Cr2Pt9Ag [#123]
functional: r2SCAN meta-GGA
Bader volume averaged over Cr sites: 9.4 Å³
Bader volume averaged over Pt sites: 16.6 Å³
Bader volume averaged over Ag sites: 13.5 Å³